DFT results

| crystal | space group | system | experiment | method | result |
|---|---|---|---|---|---|
| CuPt-ordered GaAlAs2 | - | neutral point defect As_i, 28-atom cell | - | DFT-PBEsol | largest shift of a host atom 1.289 Å |
| trigonal Cd4Zn2SSe5 | P3m1, No. 156 | neutral point defect V_Se (site 3 of 5), 36-atom cell | - | DFT (r2SCAN) | mean outward shift of the defect site's first shell of neighbours -0.359 Å; largest shift of a host atom 0.595 Å |
| trigonal Se (elemental selenium) | P3_121, No. 152 | - | - | PET-OMat-S+D3(BJ) (machine-learned potential) | highest zone-centre vibration of the computed cell 224.6 cm⁻¹ |
| ε-dititanium nitride(001) | - | 6.0 Å film | - | DFT-PBEsol | surface energy 2.98 J/m² |
| YNbO4 | P2/c | - | - | DFT-PBEsol | lowest optical phonon at the zone centre (negative if imaginary) 143.1 cm⁻¹ |
| orthorhombic Ta2GeSi3 | Amm2, No. 38 | - | - | PET-OMat-S (machine-learned potential) | energy of formation -0.32 eV per atom |
| rhombohedral Pb4SnSe5(11-20) | R-3m, No. 166 | 4.3 Å film | - | DFT-PBEsol | surface energy 0.27 J/m² |
| stishovite (SiO2) | P42/mnm | (001) surface, 9.4 Å film | SiO2 (amorphous): electron affinity 0.9 eV (298 K) | DFT-PBE | electron affinity 4.13 eV |